DFT results

formula & symmetry & functional & remark & result \\
\hline
AlGaBP$_{3}$ & P3m1 & PET-MAD-S 1.6 (machine-learned potential) & - & C$_{44}$ 60.46 GPa \\
SrMnPbBi & I4/mmm & MACE-MPA-0 (machine-learned potential) & not the ground state & C$_{44}$ 15.26 GPa \\
ordered GeS$_{0.25}$Se$_{0.75}$ & P4/mmm & GGA-PBEsol & - & C$_{44}$ 32.65 GPa; polycrystalline Poisson's ratio ν (Hill average) 0.202; polycrystalline longitudinal sound velocity 4.937 km/s; transverse wave speed c$_{T}$ in a polycrystalline solid 3.015 km/s; Θ$_{D}$ (elastic) 359.8 K \\
ordered Ta$_{0.5}$Nb$_{0.5}$N & P$\bar{6}$m2 & PET-OMAD-S (machine-learned potential) & - & C$_{44}$ 202.0 GPa; polycrystalline Poisson's ratio ν (Hill average) 0.254; polycrystalline longitudinal sound velocity 6.742 km/s; transverse wave speed c$_{T}$ in a polycrystalline solid 3.874 km/s; Θ$_{D}$ (elastic) 586.1 K \\
AlIn$_{2}$As$_{3}$ & I$\bar{4}$m2 & GGA-PBE & - & C$_{44}$ 37.28 GPa; polycrystalline Poisson's ratio ν (Hill average) 0.270; Vickers hardness H$_{V}$ from an empirical formula 4.416 GPa; polycrystalline longitudinal sound velocity 4.397 km/s; transverse wave speed c$_{T}$ in a polycrystalline solid 2.470 km/s; Θ$_{D}$ (elastic) 270.1 K \\
Nb$_{5}$C$_{2}$N$_{3}$ & R$\bar{3}$m & PET-OMat-S (machine-learned potential) & - & C$_{44}$ 162.8 GPa \\
Pb2CGe & P-4m2 & PET-OMAD-S (machine-learned potential) & - & C$_{44}$ 21.62 GPa \\
Ga$_{3}$InTeSe$_{3}$ & P3m1 & PET-OMAD-S+D3(BJ) (machine-learned potential) & - & C$_{44}$ 11.97 GPa; polycrystalline Poisson's ratio ν (Hill average) 0.274 \\